DFT results

Mg2AsN3 in Cmc21, on the lattice of Mg2SbN3 by M08-SO => calculated E<sub>g</sub> (direct) 5.616 eV
LuBiO<sub>3</sub> in R-3, #148, at 6 GPa by HSE => calculated E<sub>g</sub> (direct) 3.618 eV